crystal  case  method  remark  minimum C(molecule)–Ru(surface) distance [Å]  precursor Ru height above the top non-hydrogen atom of the undisturbed layer [Å]  q_Bader of the adsorbed molecule [e]
bare Ru(0001)  tricarbonyl(trimethylenemethane)ruthenium adsorbed on a full inhibitor layer of trichloro(propyl)silane (bound by Si(nPr)Cl3 → SiC3H7Cl* + 2 Cl*; 1.3 per nm²), 1.57 nm² cell  r2SCAN+rVV10  the inhibitors move aside, over an unknown barrier  2.40  -1.6  -0.06